compound, symmetry, case, method, result
CuFeSe3, "R-3, no. 148", -, PBEsol, heat of formation -0.2 eV atom⁻¹
Mg5Pd4Pt, "P4/mmm, no. 123", strained +3.38% in shear between [100] and [001], PET-OMAD-S (machine-learned potential), energy difference ΔE with respect to the unstrained lattice 3.835 meV atom⁻¹; shear stress τ 2.341 GPa